Computed values

r2SCAN+rVV10 predicts that Zr(0001)/ScPt3(111) has an ideal work of separation (W_sep) of 4.70 J/m2, a smallest cross-interface atomic separation of 2.77 angstrom and a ΔΦ (film relative to the substrate) of -0.547 eV.